{"compound": "Ca2Ru2O7", "space_group": "I41/amd", "system": "As substituting for Ru, 1 in 8", "method": "HSE06", "remark": "doubtful: the cells may differ in a second way, such as a distortion that only some of them made, so their differences needn't come from the stated change", "energy of substitution [eV]": -1.85}
{"compound": "wurtz-stannite CdCu2SiS4", "system": "Hf_Cu, 1/8 substitution", "method": "SOGGA11", "remark": "doubtful: it includes the strain energy of another functional's geometry", "energy of substitution [eV]": 1.03}
{"compound": "zinc-blende beryllium sulfide", "system": "Ir_Be, 1/27 substitution", "method": "rev-vdW-DF2", "remark": "doubtful: it includes the strain energy of another functional's geometry", "energy of substitution [eV]": 4.94}
{"compound": "MgSrBa2", "space_group": "P4/mmm", "system": "In_Mg, 1/8 substitution", "method": "r2SCAN+SOC", "remark": "doubtful: it includes the strain energy of another functional's geometry", "energy of substitution [eV]": -1.14}
{"compound": "TiRh3In2", "space_group": "P4/mmm", "system": "Nb substituting for Ti, 1 in 4", "method": "SCAN+rVV10", "remark": "doubtful: it includes the strain energy of another functional's geometry", "energy of substitution [eV]": 1.32}
{"compound": "Nb3Au2", "space_group": "I4/mmm", "system": "As substituting for Au, 1 in 10", "method": "OFR2", "remark": "doubtful: it includes the strain energy of another functional's geometry", "energy of substitution [eV]": 0.05}
{"compound": "BeP2 (beryllium diphosphide)", "space_group": "C2/c", "system": "Li_P (site 4 of 5), 1/32 substitution", "method": "PET-OMat-S (machine-learned potential)", "energy of substitution [eV]": 1.95}
{"compound": "FeTaAs", "space_group": "Pnma", "system": "Sc_Ta, 1/8 substitution", "method": "PET-OMat-S (machine-learned potential)", "energy of substitution [eV]": -1.41}
{"compound": "double perovskite ScBa2SbO6", "system": "Bi_Sb, 1/4 substitution", "method": "HSE06", "remark": "doubtful: it includes the strain energy of another functional's geometry", "energy of substitution [eV]": 2.99}
{"compound": "Sr3Ga3Ge2TaO14", "space_group": "P321", "system": "Sn_Ga, 1/6 substitution", "method": "r2SCAN+rVV10", "energy of substitution [eV]": 2.82}
{"compound": "CaRuZn", "space_group": "C2/m", "system": "La substituting for Ca, 1 in 12", "method": "PET-OMat-S (machine-learned potential)", "energy of substitution [eV]": -0.28}
{"compound": "Ba2CaS3", "space_group": "P-3m1", "system": "Na substituting for Ba, 1 in 8", "method": "PET-OMat-S (machine-learned potential)", "energy of substitution [eV]": 2.93}
{"compound": "α-tantalum hemicarbide", "system": "Au_Ta, 1/18 substitution", "method": "r2SCAN+SOC", "energy of substitution [eV]": 3.56}
{"compound": "RhTi2Si2", "space_group": "P4/mbm", "system": "Ga_Si, 1/12 substitution", "method": "r2SCAN+SOC", "remark": "doubtful: it includes the strain energy of another functional's geometry", "energy of substitution [eV]": 0.80}
{"compound": "CrRb2H5", "space_group": "P4/mmm", "system": "Cd_Cr, 1/4 substitution", "method": "LDA", "remark": "not the ground state", "energy of substitution [eV]": 0.64}
{"compound": "MgO2 (magnesium peroxide)", "space_group": "Pa-3", "system": "Cd_Mg, 1/16 substitution", "method": "r²SCAN", "energy of substitution [eV]": 3.97}